DFT results

AlRhIrMg [F-43m]; PET-OMat-S (machine-learned potential); longitudinal speed of sound in a polycrystal: 5.416 km/s; transverse speed of sound in a polycrystal: 3.061 km/s; elastic Debye temperature: 418.4 K
Pd$_3$Fe$_8$Mn [Pmmm]; r2SCAN meta-GGA; longitudinal speed of sound in a polycrystal: 5.378 km/s; transverse speed of sound in a polycrystal: 2.722 km/s; elastic Debye temperature: 384.9 K
Ni$_5$PdFeMn [Amm2]; r2SCAN meta-GGA; longitudinal speed of sound in a polycrystal: 5.905 km/s; transverse speed of sound in a polycrystal: 3.219 km/s; elastic Debye temperature: 471.3 K
AlGaBAs$_2$P [P1], P1-ordered, unlike-pair fraction 56%; PET-OMat-S+D3(BJ) (machine-learned potential); longitudinal speed of sound in a polycrystal: 6.109 km/s; transverse speed of sound in a polycrystal: 3.469 km/s; elastic Debye temperature: 433.2 K
Ni$_7$Nb [Fm-3m]; PET-OMat-S (machine-learned potential); longitudinal speed of sound in a polycrystal: 5.787 km/s; transverse speed of sound in a polycrystal: 2.975 km/s; elastic Debye temperature: 438.0 K
Au$_2$PdNi$_3$Ta$_2$ [Ibam], Ibam-ordered, unlike-pair fraction 50%; DFT (PBEsol); longitudinal speed of sound in a polycrystal: 4.590 km/s; transverse speed of sound in a polycrystal: 2.111 km/s; elastic Debye temperature: 293.0 K
Na$_3$SbO$_4$ [P-43n]; MACE-MPA-0 (machine-learned potential); longitudinal speed of sound in a polycrystal: 4.527 km/s; transverse speed of sound in a polycrystal: 2.287 km/s; elastic Debye temperature: 305.5 K
NiCoAs [F-43m]; r2SCAN meta-GGA; longitudinal speed of sound in a polycrystal: 5.505 km/s; transverse speed of sound in a polycrystal: 2.467 km/s; elastic Debye temperature: 353.3 K
Fe4Pt3Mn [Pmmm]; DFT (PBEsol); longitudinal speed of sound in a polycrystal: 4.524 km/s; transverse speed of sound in a polycrystal: 2.313 km/s; elastic Debye temperature: 326.9 K
GaCu$_4$Pd [F-43m]; MACE-MPA-0 (machine-learned potential); longitudinal speed of sound in a polycrystal: 4.189 km/s; transverse speed of sound in a polycrystal: 1.895 km/s; elastic Debye temperature: 268.4 K
GaRu$_3$ [Pm-3m]; SevenNet-0 (machine-learned potential); longitudinal speed of sound in a polycrystal: 5.004 km/s; transverse speed of sound in a polycrystal: 1.253 km/s; elastic Debye temperature: 176.9 K
CuNb$_3$ [Pm-3n]; PET-OMat-S (machine-learned potential); longitudinal speed of sound in a polycrystal: 5.289 km/s; transverse speed of sound in a polycrystal: 2.614 km/s; elastic Debye temperature: 340.5 K
LuAuPd4 [F-43m]; DFT (PBEsol); longitudinal speed of sound in a polycrystal: 4.362 km/s; transverse speed of sound in a polycrystal: 2.228 km/s; elastic Debye temperature: 291.1 K
MoHgBa$_2$O$_6$ [Fm-3m]; MACE-MPA-0 (machine-learned potential); longitudinal speed of sound in a polycrystal: 4.552 km/s; transverse speed of sound in a polycrystal: 2.112 km/s; elastic Debye temperature: 282.8 K
CoLiNa$_2$H$_6$ [Fm-3m]; PET-OMat-S (machine-learned potential); longitudinal speed of sound in a polycrystal: 6.016 km/s; transverse speed of sound in a polycrystal: 3.685 km/s; elastic Debye temperature: 586.8 K
MnFe2Al [F-43m]; SevenNet-0 (machine-learned potential) (remark: not the ground state); longitudinal speed of sound in a polycrystal: 5.039 km/s; transverse speed of sound in a polycrystal: 2.498 km/s; elastic Debye temperature: 361.2 K
Ta$_4$Li$_3$KO$_{12}$ [Im-3]; SevenNet-l3i5 (machine-learned potential); longitudinal speed of sound in a polycrystal: 5.997 km/s; transverse speed of sound in a polycrystal: 3.730 km/s; elastic Debye temperature: 543.4 K
AlCr$_3$ [Pm-3n]; SevenNet-0 (machine-learned potential); longitudinal speed of sound in a polycrystal: 6.567 km/s; transverse speed of sound in a polycrystal: 3.140 km/s; elastic Debye temperature: 455.4 K
PtCoFe [Pnma], in the FeCoNi lattice; DFT (PBEsol); longitudinal speed of sound in a polycrystal: 6.003 km/s; transverse speed of sound in a polycrystal: 2.915 km/s; elastic Debye temperature: 443.4 K
HgKH$_3$ [Pm-3m]; PET-MAD-S 1.6 (machine-learned potential); longitudinal speed of sound in a polycrystal: 3.615 km/s; transverse speed of sound in a polycrystal: 1.947 km/s; elastic Debye temperature: 273.1 K
InIr$_7$ [Fm-3m], in the Pt$_7$In lattice; r2SCAN meta-GGA; longitudinal speed of sound in a polycrystal: 4.678 km/s; transverse speed of sound in a polycrystal: 2.692 km/s; elastic Debye temperature: 354.9 K
LiTiCoSn [F-43m]; PET-OMat-S (machine-learned potential); longitudinal speed of sound in a polycrystal: 5.525 km/s; transverse speed of sound in a polycrystal: 3.124 km/s; elastic Debye temperature: 426.0 K
NiCo6Ge [P-6m2]; r2SCAN meta-GGA; longitudinal speed of sound in a polycrystal: 5.279 km/s; transverse speed of sound in a polycrystal: 2.272 km/s; elastic Debye temperature: 343.5 K
CrC [Fm-3m]; r2SCAN meta-GGA (remark: doubtful); longitudinal speed of sound in a polycrystal: 8.381 km/s; transverse speed of sound in a polycrystal: 4.279 km/s; elastic Debye temperature: 688.2 K